Ca2NiCuAs2 [P-6m2] | r2SCAN meta-GGA | shortest Cu–As distance: 2.34 Å | shortest Ni–As distance: 2.34 Å | shortest Ca–Ni distance: 3.10 Å
ScCuSi [No. 194] | r2SCAN meta-GGA | shortest Cu–Si distance: 2.33 Å | shortest Sc–Cu distance: 2.88 Å
Mn2CrTiTe6 [R3] | r2SCAN+rVV10 | shortest Cr–Te distance: 2.75 Å | shortest Mn–Te distance: 2.76 Å | shortest Ti–Te distance: 2.78 Å
OsC6N4H8Cl4 [No. 2] | r2SCAN+rVV10 | shortest N–H distance: 1.02 Å | shortest C–H distance: 1.08 Å | shortest C–N distance: 1.34 Å | shortest Os–N distance: 2.04 Å | shortest Os–Cl distance: 2.33 Å
LaMn3Ti4O12 [Im-3] | r2SCAN+U | shortest Ti–O distance: 1.98 Å | shortest Mn–O distance: 2.12 Å | shortest La–O distance: 2.66 Å
Fr2Pu2O7 [C2/m] | r2SCAN meta-GGA | shortest Pu–O distance: 1.81 Å | shortest Fr–O distance: 3.04 Å
C16H12N2OS [P-1] | r2SCAN+rVV10 | shortest C–H distance: 1.08 Å | shortest C–O distance: 1.23 Å | shortest C–N distance: 1.32 Å | closest C–C contact distance: 1.37 Å | shortest C–S distance: 1.76 Å
HoMn4Al8 [I4/mmm] | r2SCAN meta-GGA | closest Mn–Mn contact distance: 2.54 Å | shortest Mn–Al distance: 2.57 Å | shortest Ho–Al distance: 3.03 Å
La2Au2Zn [No. 127] | r2SCAN meta-GGA | closest Au–Au contact distance: 2.91 Å | shortest La–Au distance: 3.00 Å | shortest Au–Zn distance: 3.16 Å
Ca8PdAg2 [C2/m] | r2SCAN meta-GGA | shortest Ca–Ag distance: 3.06 Å | shortest Ca–Pd distance: 3.10 Å
Mg2AuIn2 [No. 139] | r2SCAN meta-GGA | shortest Mg–Au distance: 2.81 Å | closest In–In contact distance: 3.18 Å
TiTcFeSb [No. 216] | r2SCAN meta-GGA | shortest Tc–Sb distance: 2.66 Å | shortest Ti–Fe distance: 2.66 Å | shortest Ti–Tc distance: 2.66 Å
Ag4P3Se4 [No. 2] | r2SCAN meta-GGA | shortest P–Se distance: 2.23 Å | shortest Ag–P distance: 2.39 Å | shortest Ag–Se distance: 2.53 Å
Y4Mg5 [No. 139] | r2SCAN meta-GGA | closest Mg–Mg contact distance: 3.18 Å | shortest Y–Mg distance: 3.20 Å
MgMn3Cl8 [No. 166] | r2SCAN+U+rVV10 | shortest Mg–Cl distance: 2.51 Å | shortest Mn–Cl distance: 2.54 Å
RhAuBi2 [No. 164] | r2SCAN meta-GGA | shortest Rh–Au distance: 2.80 Å | shortest Rh–Bi distance: 2.81 Å
C28H22Ag2Cl2O8 [No. 2] | r2SCAN+rVV10 | shortest H–C distance: 1.08 Å | closest C–C contact distance: 1.36 Å | shortest O–Cl distance: 1.44 Å | shortest Ag–O distance: 2.36 Å
GdAu2(SO4)4 [No. 12] | r2SCAN meta-GGA | shortest S–O distance: 1.45 Å | shortest Au–O distance: 2.00 Å | shortest Gd–O distance: 2.41 Å
C20H32CdN4O6S2 [P-1] | r2SCAN+rVV10 | shortest N–H distance: 1.02 Å | shortest H–C distance: 1.08 Å | closest C–C contact distance: 1.39 Å | shortest O–S distance: 1.46 Å | shortest N–Cd distance: 2.32 Å
RhIr2Al4 [R-3m] | r2SCAN meta-GGA | shortest Ir–Al distance: 2.50 Å | shortest Rh–Al distance: 2.62 Å
RbAgScBr5 [No. 15] | r2SCAN+rVV10 | shortest Sc–Br distance: 2.62 Å | shortest Ag–Br distance: 2.67 Å | shortest Rb–Br distance: 3.34 Å
ThRuIn [No. 12] | r2SCAN meta-GGA | shortest Th–Ru distance: 2.59 Å | shortest Ru–In distance: 2.75 Å
Ba2UTiS6 [C2/m] | r2SCAN+rVV10 | shortest Ti–S distance: 2.43 Å | shortest U–S distance: 2.60 Å | shortest Ba–S distance: 3.15 Å
Nb5Pd [No. 65] | r2SCAN meta-GGA | closest Nb–Nb contact distance: 2.76 Å | shortest Nb–Pd distance: 2.82 Å
Ba2Pd4AgGe3 [No. 115] | r2SCAN meta-GGA | shortest Pd–Ge distance: 2.55 Å | shortest Pd–Ag distance: 2.70 Å | shortest Ba–Pd distance: 3.39 Å
LiY5S8 [I-4] | r2SCAN meta-GGA | shortest Li–S distance: 2.72 Å | shortest Y–S distance: 2.72 Å
LaY2Si6 [No. 191] | r2SCAN meta-GGA | closest Si–Si contact distance: 2.31 Å | shortest Y–Si distance: 3.13 Å | shortest La–Si distance: 3.16 Å
Np2Sb [P63/mmc] | r2SCAN meta-GGA | closest Np–Np contact distance: 2.44 Å | shortest Np–Sb distance: 3.10 Å
Ti6Pd5Sn [No. 65] | r2SCAN meta-GGA | shortest Ti–Pd distance: 2.73 Å | closest Pd–Pd contact distance: 2.82 Å | shortest Pd–Sn distance: 2.84 Å
MgAu2Ge [P21/m] | r2SCAN meta-GGA | shortest Au–Ge distance: 2.61 Å | shortest Mg–Au distance: 2.89 Å
C6H15NO8 [No. 4] | r2SCAN+rVV10 | shortest H–O distance: 0.98 Å | shortest H–N distance: 1.03 Å | shortest C–H distance: 1.09 Å | shortest C–O distance: 1.23 Å
β-antimony telluride | r2SCAN+rVV10 | shortest Sb–Te distance: 2.97 Å